{"compound": "amorphous Ga-Zn oxide (Ga:Zn = 1:5)", "system": "O atom (neighbours Ga at 1.83 Å (which has 4 O), Zn at 1.93 Å (4 O), Zn at 1.94 Å (4 O)), defect-free, quenched sample 2, 1 eV broadening, energy scale calibrated to ZnO's measured peak", "method": "r2SCAN with a full core hole", "remark": "such values missed their lab check; a learned potential made the glass", "O K-edge absorption onset at a cross section of 0.25 Mb [eV]": 532.07, "intensity-weighted mean energy of the O K-edge absorption (528–548 eV) [eV]": 538.82, "oxygen K-edge absorption peak energy (1st of 3 peaks) [eV]": 534.5, "position of the 2nd of 3 oxygen K-edge absorption peaks [eV]": 542.6, "O K-edge absorption peak energy (3rd of 3 peaks) [eV]": 545.6}